Formula & Symmetry & System & Theory & Remark & Result \\
\hline
VTi$_2$O$_6$ (100) & Pnnm, #58 & film 7.0 angstroms in thickness & HSE06 & - & largest spin moment on one atom 0.811 μB \\
BiSn$_2$Zn (11-20) & R3m, #160 & film 4.4 angstroms in thickness & r²SCAN & - & surface energy 0.3 J/m2 \\
Zn$_4$Ni$_2$Sc$_5$Y & C2/m, #12 & - & HSE06 & - & density of states within about 0.4 eV of the Fermi level 0.520 states/eV per atom; energy of mixing from Sc3NiZn2 and Y3NiZn2 in the Cmmm structure 10.38 meV/atom \\
Li$_2$RbF$_3$ (100) & Immm, #71 & film 5.8 angstroms in thickness & HISS & - & electron affinity 0.7 eV \\
NbTe$_2$Se & Pm, #6 & - & HSE06+D3(BJ) & - & density of states within about 0.4 eV of the Fermi level 0.309 states/eV per atom \\
Ni3Ti-type Pt$_3$Ti (0001) & - & film 6.7 angstroms in thickness & r²SCAN & - & mean distance to the nearest neighbour 2.702 Å; distance between the film's outermost nuclei 4.467 Å; shortest distance between two atoms 2.696 Å \\
orthorhombic inverse perovskite Sr$_3$SiO (001) & - & film 7.0 angstroms in thickness & r²SCAN & - & electron affinity 1.7 eV \\
In2AlAsSb2 & F222 & - & PET-OMAD-S (machine-learned potential) & - & volume 24 Å³/atom \\
double perovskite TiNiLa$_2$O$_6$ (010) & - & film 5.5 angstroms in thickness & PBEsol & - & calculated band gap 0.5 eV \\
Pt$_2$TiS$_5$Se & P3m1, #156 & $\mathrm{Sb_{Se}}$ defect, site fraction 1/4 & BEEF-vdW & doubtful: it relaxed to a cell whose proportions differ from the given one's by over 8% & substitution energy 1.6 eV \\
Mg$_2$Cu$_4$SiGeSe$_3$S$_5$ & Cm, #8 & - & LDA & - & hole mass (harmonic mean over directions) 0.456 m_e \\
InAlPt$_2$Ta$_2$ & P-4m2, #115 & - & r²SCAN & - & volume 19 Å³/atom \\